| compound | method | remark | neutral formation energy E_form (Mo-rich, hcp Re reference for Re, gas-phase O2 reference for O) [eV] | neutral formation energy E_form (S-rich, hcp Re reference for Re, gas-phase O2 reference for O) [eV] |
|---|---|---|---|---|
| Re on Mo's site beside O on S's site in free-standing monolayer 2H-MoS2 | DFT-HSE06 | a hybrid suits the metal reservoir poorly; a lower bound, as the guest's own compounds aren't counted; not checked against measurements | -0.47 | -1.93 |